{"compound": "adsorbate-free Cu(111)", "system": "band of the C-H stretch of CH bonded to two C and Cu (4 modes per cell) at the reacting site after the step RuCp2 → Ru(C5H5)* + C5H5*, 0.9 nm² cell", "method": "rev-vdW-DF2", "remark": "not checked against measurements; the product may have lower forms", "I_IR per cell (E ⊥ surface) [km/mol]": 0.2}
{"compound": "amorphous indium zinc oxide with an atomic In:Zn ratio of 5:1", "system": "O atom (bonded to 4 In; 3.31 Å from the defect) at interstitial H (charge +1; as a hydroxyl; nearest metals In at 2.6 Å, In at 2.7 Å, In at 2.8 Å, In at 2.9 Å and In at 3.0 Å)", "method": "HSE06 on r2SCAN geometries", "remark": "such values missed their lab check; a learned potential made the glass; the sign means little, as η is near 1", "¹⁷O C_Q [MHz]": 2.35}
{"compound": "the third transition state in the aqueous cleavage of the Si-N bond of Si(NH2)3-NHSiH3 (a cluster model of silicon nitride) by HF with H3PO4", "system": "3 further explicit waters, etchant at 1 mol/L, its parts already together, associative path; at this point: Si-O forms and H transfer", "method": "B3LYP-D4/C-PCM", "Si–N(leaving group) distance [Å]": 1.712, "unsigned wavenumber of the imaginary mode [cm-1]": 100, "r(Si–O, forming) [Å]": 2.810, "entering group–reaction centre–leaving group angle [degrees]": 172}
{"compound": "zinc-blende GaAs", "space_group": "F-43m", "system": "Ga on As's site next to a vacancy of As, net spin 0 μB at charge +1 and 1 μB at charge 0, in a metastable form at charge 0", "method": "DD-r2SCAN", "remark": "such values missed their lab check", "emission FWHM at 0 K for hole capture in charge state 0 [eV]": 0.09}
{"compound": "elementary step AlI3* → AlI2* + I* on NiAl(110) (Al/Ni termination, CH2CHCH2 precoverage 3.2 nm⁻²)", "system": "0.94 nm² cell", "method": "harmonic transition-state theory on rev-vdW-DF2", "remark": "this method missed its lab check on clean surfaces' barriers; the surface itself rearranges; may be too fast, as any rise to the separated fragments isn't counted", "common logarithm of the reaction probability per surface collision from the gas phase at 300 °C, layer blocking not included": 0.0}
{"compound": "amorphous La2Si2O7 network", "system": "reaction Si-O + CH3OH → Si-OCH3 + H-O of one molecule with one Si-O bond, at one 1.63 Å bond picked for a low transition state and for a low product, with the attacked Si bonded to 4 O, and the leaving O to 1 Si and 2 La at angles of 100° and 130° to the bond", "method": "PBE0-D3(BJ) on r2SCAN+rVV10 geometries", "remark": "a learned potential made the glass; the highest of 2 saddles", "calculated HOMO–LUMO gap of the transition-state cell at Γ [eV]": 6.83}
{"compound": "CdTe (space group F-43m) doped with 2.3×10²⁰ cm⁻³ I occupying 1.56% of the Te sublattice", "system": "periodic array of neutral dopants, at the undoped r2SCAN+rVV10 lattice, no spin-orbit coupling", "method": "LAK on r2SCAN geometries", "remark": "not checked against measurements", "Fermi energy above the conduction band edge for jellium doping of the pure host to the same electron density [eV]": 0.747}
{"compound": "hexagonal GaN", "system": "Be_i-Be_Ga complex, charge +1, Cs symmetry, local vibrational mode: the 3rd highest of 10", "method": "r2SCAN", "remark": "may lie within the host's longitudinal optical band", "proportion of the vibrational mode's kinetic energy carried by the defect Be with the larger separation from its closest N": 0.42, "normalized kinetic energy distribution (KED) weight in the mode for a neighboring N atom 1.59 Å away from the defect's Be": 0.23, "normalized kinetic energy distribution (KED) weight in the mode for a neighboring N atom 1.68 Å away from the defect's Be": 0.10, "E_kin(atom)/E_kin(mode) for the defect Be closer to its nearest N": 0.06, "normalized kinetic energy distribution (KED) weight in the mode for a neighboring N atom 1.79 Å away from the defect's Be": 0.02, "angle of the vibration direction to the c-axis for the defect's beryllium atom with the greater distance to its nearest nitrogen neighbor [degrees]": 41}
{"compound": "Hf0.5Zr0.5O2 in the polar orthorhombic Pca2_1 phase", "system": "clamped to the polar phase's (101) plane at +3% biaxial strain, in its own lowest orientation, one quasi-random Hf16Zr16O64 cell", "method": "LDA", "remark": "not checked against measurements", "shortest edge length of the pseudo-cubic unit cell [Å]": 5.030, "length of the middle pseudocubic axis [Å]": 5.147, "maximum pseudocubic lattice parameter [Å]": 5.208}
{"compound": "ordered Hf0.5Zr0.5O2", "space_group": "No. 7", "system": "Y_Zr-Ga_Hf complex, polar orthorhombic phase, Hf and Zr in alternate (001) planes, charge -1, spin 1/2, about C1 symmetry, nucleus: Ga with 6 O at 1.98 to 2.06 Å, part of the defect, 2.0 Å from the atom with the most spin", "method": "DD-PBE0 on HSE06 geometries", "remark": "this charge is never the stable one", "nuclear quadrupole coupling constant (NQCC) of gallium-69 [MHz]": 12.0, "atomic spin population (Voronoi partitioning) [electrons]": -0.008}
{"compound": "I loss from adsorbed cyclo[CH(SiI)CHCHCHCH] to give adsorbed cyclo[CH(Si)CHCHCHCH] and adsorbed I on Sc/Si-terminated ScSi(010) (axes ordered c < a < b)", "method": "optB88-vdW//rev-vdW-DF2", "remark": "the same calculation in rev-vdW-DF2 missed its lab check", "forward activation barrier from the adsorbed reactant [eV]": 0.06}
{"compound": "amorphous gallium zinc oxide with an atomic Ga:Zn ratio of 1:5", "system": "H atom (of a hydroxyl; nearest O at 1.012 and 1.54 Å; its O has Ga at 1.85 Å (which has 4 O), Zn at 1.93 Å (4 O)) at interstitial H (charge -1; as a hydroxyl; nearest metals Ga at 2.2 Å, Ga at 2.5 Å, Zn at 2.6 Å, Zn at 2.6 Å and Zn at 2.9 Å)", "method": "r2SCAN", "remark": "such values missed their lab check, which had only other elements; a learned potential made the glass; it may ionize in a larger cell; metals trap two of the electrons, and in HSE06 such forms are almost never as stable as charge +1", "C_Q(²H) [MHz]": 0.167, "asymmetry η_Q of the quadrupole coupling tensor": 0.10}
{"compound": "CoSi2", "space_group": "No. 225", "system": "added Cl atom, having taken the site of one Co, which it pushed off", "method": "PBEsol + defect scattering theory", "remark": "not checked against measurements; less reliable, as a host atom has left its site; probably only metastable against splitting into two defects", "dilute-limit defect resistivity per at.% [μΩ cm per at.%]": 22.1}
{"compound": "reaction MoCp(CO)2(NO)* → MoCp(CO)2* + NO* on Mo(110) precovered with 4.6 NH per nm²", "system": "1.75 nm² cell", "method": "harmonic transition-state theory on rev-vdW-DF2", "remark": "this method missed its lab check on clean surfaces' barriers; the saddle has no imaginary mode on a rigid slab; a lower path, on which other bonds change too, may exist; may be too fast, as any rise to the separated fragments isn't counted", "common logarithm of the reaction probability per surface collision from the gas phase at 300 °C, layer blocking not included": 0.0}
{"compound": "amorphous HfO2 network", "system": "one triplet O2 molecule, at one cell's bottleneck, in a ring of 4 Hf and 4 O atoms, centred 1.73 Å from the nearest atom of the undisturbed glass, closest contact O to O 2.17 Å", "method": "r2SCAN+rVV10", "remark": "a learned potential made the glass; bonds of the glass change; the search can miss sites where the gas takes an electron or reacts; for the intact gas, which may also react with the glass; the gas is partly an ion, which semilocal DFT favours; some of the gas's spin passes to the glass; a lower path may be missing; the top is approximate, as no saddle converged", "length of the jump through the saddle point [Å]": 1.9, "net displacement of the most displaced host atom in the barrier-crossing event [Å]": 0.3, "single-hop migration barrier from the shallower site (coarser settings) [eV]": 0.22, "activation energy for that single hop out of the deeper well (coarser computational settings) [eV]": 1.16}
{"compound": "monolayer of MoS2, then modified (S replaced by 2 O: 8.6 per nm²)", "system": "recoil ejection of MoO from the surface, kick along the outward normal to the group MoO as a whole with ligands that it shared with its neighbours, which has 3 Mo-S, 3 Mo-O and 1 O-Mo bonds to the surface and whose Mo lies 3.35 Å below the highest atom, 1.40 nm² cell at 0 K, one trajectory after a recoil of 11.96 eV, the departing fragment being the kicked atoms with any ligands that hung on them, less any that have broken away", "method": "r2SCAN molecular dynamics", "Δz of the departing fragment at 13.24 fs [Å]": 0.58, "Δz of the departing fragment at 24.29 fs [Å]": 1.00, "Δz of the departing fragment at 39.13 fs [Å]": 1.53, "Δz of the departing fragment at 55.26 fs [Å]": 2.05, "Δz of the departing fragment at 71.91 fs [Å]": 2.51, "Δz of the departing fragment at 95.89 fs [Å]": 3.04}